DFT results

trigonal KAu₃Se₂ (P3̄m1, #164) by DFT-HSE06 → E_f -0.49 eV per atom
SmCrO3 (R-3c) by DFT-PBE → E_f -2.72 eV per atom
orthorhombic FeOF (Pmn2₁, #31) by DFT-r2SCAN → E_f -2.11 eV per atom
EuSi2 (P6/mmm) by DFT-r2SCAN → E_f -0.53 eV per atom
rhombohedral Na₃Cr₂H₉ (R3, #146) by DFT-r2SCAN → E_f -0.13 eV per atom
hexagonal LaNiHgH₂ (P6₃/mmc, #194) by DFT-r2SCAN → E_f -0.47 eV per atom
tetragonal CsBaMg₃P₃ (P4/nmm, #129) by LAK → E_f -0.93 eV per atom
monoclinic MnCr₅O₁₆ (P2₁/c, #14) by r2SCAN+U → E_f -1.63 eV per atom
BeCrF5 (C2) by r2SCAN+U → E_f -3.23 eV per atom
orthorhombic MnVO₄ (Cmmm, #65) by DFT-r2SCAN → E_f -2.33 eV per atom
monoclinic Li₃Ni₂RuO₆ (C2/m, #12) by DFT-HSE06 → E_f -1.61 eV per atom
β-pyrochlore KOs₂O₆ by DFT-PBEsol → E_f -1.27 eV per atom
monoclinic Re₂AsO₆ (C2/c, #15) by DFT-r2SCAN → E_f -1.53 eV per atom
Th2RuSi3 (Imm2) by DFT-r2SCAN → E_f -0.81 eV per atom
monoclinic BaCa₂Cd₅Zn (C2/m, #12) by DFT-r2SCAN → E_f -0.34 eV per atom
L12 ScGa3 (Pm-3m) by DFT-PBEsol → E_f -0.55 eV per atom
triclinic AgTaCl₇ (P1̄, #2) by r2SCAN+rVV10 → E_f -1.27 eV per atom
triclinic CsSn₂BS₆ (P1, #1) by DFT-r2SCAN → E_f -0.69 eV per atom
trigonal CsPbIO₆ (P312, #149) by r2SCAN+rVV10 → E_f -0.90 eV per atom
KMnScSe3 (Cmcm) by r2SCAN+rVV10 → E_f -1.55 eV per atom
trigonal LiLaCdAs₂ (P3̄m1, #164) by DFT-r2SCAN → E_f -1.08 eV per atom
orthorhombic BaCa₂RhO₅ (Immm, #71) by DFT-r2SCAN → E_f -2.45 eV per atom
trigonal LiSrHTe (P3m1, #156) by DFT-PBE → E_f -1.03 eV per atom
orthorhombic CoVO₃ (Cmcm, #63) by r2SCAN+U → E_f -1.98 eV per atom